Simulation summary

YCF7 [P21] / r²SCAN+rVV10 / E_form -3.10 eV atom⁻¹
RaSiF₆ [No. 216] / r²SCAN / net spin moment 0.00 μB per atom
Y2TiN2 [Cm] / r²SCAN / V/N 15.7 Å³ per atom
PtAu2ZrO5 [Pnma] / r²SCAN / V/N 13.3 Å³ per atom